Computed values

Task: estimate the PET-OMat-S (machine-learned potential) result for ZrIr6Ge3Si3 in P-6m2 (remark: without LO-TO splitting).
Answer: highest Γ-point phonon frequency 411 1/cm

Q: What does PBE+D3(BJ) give for Ge9Si in I-4m2 (remark: without LO-TO splitting)?
A: The highest Γ-point phonon frequency is 386 1/cm.